Simulation summary

We ran G0W0@ωB97X-D3(BJ)//ωB97X-D3(BJ) on gaseous PtMe2(cod) (name: (1,5-cyclooctadiene)dimethylplatinum) (remark: not checked against measurements) and found that its binding energy of occupied level 19 (counted from the highest, with levels of like energy grouped) is 17.6 eV, its binding energy of occupied level 20 (counted from the highest, with levels of like energy grouped) is 18.5 eV, its binding energy of occupied level 21 (counted from the highest, with levels of like energy grouped) is 19.9 eV, its binding energy of occupied level 22 (counted from the highest, with levels of like energy grouped) is 20.8 eV, its binding energy of occupied level 23 (counted from the highest, with levels of like energy grouped) is 21.9 eV and its binding energy of occupied level 24 (counted from the highest, with levels of like energy grouped) is 22.6 eV.